Within DFT-PBEsol, orthorhombic K$_{2}$Li$_{2}$SnTe$_{4}$ (Fmm2) (remark: doubtful) is found to have an orientationally averaged electronic relative permittivity ε$_{r}$,∞ of 6.920 and a static refractive index n(0) averaged over directions of 2.631.
monoclinic Li$_{8}$TeSe$_{3}$O$_{16}$ (P2) was studied in SOGGA, where its orientationally averaged electronic relative permittivity ε$_{r}$,∞ equals 3.602 and its static refractive index n(0) averaged over directions equals 1.898.
HfTiSiGeO8 (Imm2) was studied in DFT-PBEsol, where its orientationally averaged electronic relative permittivity ε$_{r}$,∞ equals 5.253 and its static refractive index n(0) averaged over directions equals 2.292.
triclinic C$_{16}$N$_{8}$H$_{48}$BrCl$_{3}$ (P1) was studied in HLE16, where its orientationally averaged electronic relative permittivity ε$_{r}$,∞ equals 2.256 and its static refractive index n(0) averaged over directions equals 1.502.
monoclinic Cs$_{3}$Bi$_{3}$S$_{3}$Te$_{2}$Se (Cm) was studied in DFT-PBEsol (remark: doubtful), where its orientationally averaged electronic relative permittivity ε$_{r}$,∞ equals 9.474 and its static refractive index n(0) averaged over directions equals 3.078.
rhombohedral Sb$_{2}$ScAlO$_{6}$ (R3m) was studied in DFT-PBEsol, where its orientationally averaged electronic relative permittivity ε$_{r}$,∞ equals 5.125, its static refractive index n(0) averaged over directions equals 2.264 and its Δn (n$_{e}$ − n$_{o}$) equals -0.117.
Within DFT-PBEsol, β-AgI (P6$_{3}$mc) (remark: doubtful) is found to have an orientationally averaged electronic relative permittivity ε$_{r}$,∞ of 5.471 and a static refractive index n(0) averaged over directions of 2.339. In experiments on AgI (P63mc), the electronic permittivity is 4.2 (β (wurtzite)) and the refractive index is 2.21 (iodargyrite, at 589 nm).
monoclinic Sr$_{5}$N$_{2}$Se$_{2}$ (C2/m) was studied in DFT-PBEsol (remark: doubtful), where its orientationally averaged electronic relative permittivity ε$_{r}$,∞ equals 6.415 and its static refractive index n(0) averaged over directions equals 2.533.
monoclinic Mg$_{6}$STe$_{3}$Se$_{2}$ (C2/m) was studied in DFT-PBEsol (remark: doubtful), where its orientationally averaged electronic relative permittivity ε$_{r}$,∞ equals 7.651 and its static refractive index n(0) averaged over directions equals 2.766.
monoclinic ScAg$_{3}$AsPO$_{8}$ (Cm) was studied in DFT-PBEsol, where its orientationally averaged electronic relative permittivity ε$_{r}$,∞ equals 4.466 and its static refractive index n(0) averaged over directions equals 2.113.
monoclinic BeGaSiN$_{3}$ (Cc) was studied in DFT-PBEsol, where its orientationally averaged electronic relative permittivity ε$_{r}$,∞ equals 4.994 and its static refractive index n(0) averaged over directions equals 2.235.
cubic Cs$_{2}$SnF$_{6}$ (Fm$\bar{3}$m) was studied in DFT-r2SCAN, where its orientationally averaged electronic relative permittivity ε$_{r}$,∞ equals 2.037, its static refractive index n(0) averaged over directions equals 1.427 and its Δn (n$_{e}$ − n$_{o}$) equals 0.000.
triclinic B$_{5}$P$_{2}$AsBi$_{2}$ (P1) was studied in DFT-PBEsol (remark: doubtful), where its orientationally averaged electronic relative permittivity ε$_{r}$,∞ equals 12.80 and its static refractive index n(0) averaged over directions equals 3.578.
tetragonal ordered AcOBr$_{0.75}$Cl$_{0.25}$ (I4mm) was studied in DFT-PBEsol, where its orientationally averaged electronic relative permittivity ε$_{r}$,∞ equals 4.457, its static refractive index n(0) averaged over directions equals 2.111 and its Δn (n$_{e}$ − n$_{o}$) equals -0.030.
orthorhombic ScSeCl (Pmmn) was studied in EV93, where its orientationally averaged electronic relative permittivity ε$_{r}$,∞ equals 5.627 and its static refractive index n(0) averaged over directions equals 2.372.
Within DFT-PBEsol, tetragonal ScGe$_{2}$TaO$_{8}$ (I$\bar{4}$m2) is found to have an orientationally averaged electronic relative permittivity ε$_{r}$,∞ of 4.755, a static refractive index n(0) averaged over directions of 2.181 and a Δn (n$_{e}$ − n$_{o}$) of 0.132.
Within DFT-PBEsol, rhombohedral Lu$_{3}$TeSe$_{2}$H$_{3}$ (R32) is found to have an orientationally averaged electronic relative permittivity ε$_{r}$,∞ of 10.41 and a static refractive index n(0) averaged over directions of 3.227.
orthorhombic ordered MgSn$_{0.5}$Si$_{0.5}$N$_{2}$ (P222$_{1}$) was studied in DFT-PBEsol, where its orientationally averaged electronic relative permittivity ε$_{r}$,∞ equals 5.340 and its static refractive index n(0) averaged over directions equals 2.311.
Within DFT-PBEsol, monoclinic KO$_{3}$Cl is found to have an orientationally averaged electronic relative permittivity ε$_{r}$,∞ of 2.314 and a static refractive index n(0) averaged over directions of 1.521. In the lab, it shows a refractive index of 1.409 (monoclinic, at 589 nm, lower of two listed indices).
Within GAM, tetragonal CsRbCaCl$_{4}$ (I4mm) is found to have an orientationally averaged electronic relative permittivity ε$_{r}$,∞ of 2.454, a static refractive index n(0) averaged over directions of 1.566 and a Δn (n$_{e}$ − n$_{o}$) of 0.002.
Within DFT-PBEsol, monoclinic ordered YTa$_{0.5}$Nb$_{0.5}$N$_{2}$O (Pm) is found to have an orientationally averaged electronic relative permittivity ε$_{r}$,∞ of 7.795 and a static refractive index n(0) averaged over directions of 2.792.
cubic BaCaScTaO$_{6}$ (F$\bar{4}$3m) was studied in HLE16, where its orientationally averaged electronic relative permittivity ε$_{r}$,∞ equals 4.538, its static refractive index n(0) averaged over directions equals 2.130 and its Δn (n$_{e}$ − n$_{o}$) equals 0.000.
In3Ga2P5 (I-4m2) was studied in DFT-PBEsol (remark: doubtful), where its orientationally averaged electronic relative permittivity ε$_{r}$,∞ equals 11.53 and its static refractive index n(0) averaged over directions equals 3.395.
cubic ordered AgTa$_{0.75}$Nb$_{0.25}$O$_{3}$ (Im$\bar{3}$m) was studied in DFT-PBEsol, where its orientationally averaged electronic relative permittivity ε$_{r}$,∞ equals 6.962, its static refractive index n(0) averaged over directions equals 2.639 and its Δn (n$_{e}$ − n$_{o}$) equals 0.000.